* reaction Rh(acac)3* + H* → Rh(acac)2* + Hacac* on Rh(111) precovered with 7.6 H per nm², 1.57 nm² cell, Hacac: acetylacetone (enol), acac: acetylacetonate: rev-vdW-DF2 (remark: this method missed its lab check on clean surfaces' barriers; the barrier may be too high, as the path starts above the reactants' lowest state; DFT didn't follow the whole path; the clean surface's cell may differ in width; the clean surface's value is doubtful) energy of the transition state less that on the clean surface, both relative to the gas 0.60 eV
* reaction MoCp(CO)2(NO)* → Mo(CO)2(NO)* + (Cp)* on Mo(110) precovered with 1.1 (Cp) per nm², 1.75 nm² surface supercell: optB88-vdW//rev-vdW-DF2 (remark: the same calculation in rev-vdW-DF2 missed its lab check on clean surfaces' barriers; DFT didn't follow the whole path; the clean surface's value is doubtful) energy of the transition state less that on the clean surface, both relative to the gas -0.14 eV
* reaction Ru(EtCp)2* + O* → Ru(EtCp)* + cyclo[C(CH2CH3)(O)CHCHCHCH]* on Ru(0001) precovered with 5.0 O per nm², 1.59 nm² surface supercell: optB88-vdW//rev-vdW-DF2 (remark: the same calculation in rev-vdW-DF2 missed its lab check on clean surfaces' barriers; the clean surface's value is doubtful; DFT didn't follow the whole path; the clean surface's cell may differ in width; it binds differently on the clean surface) energy of the transition state less that on the clean surface, both relative to the gas 1.42 eV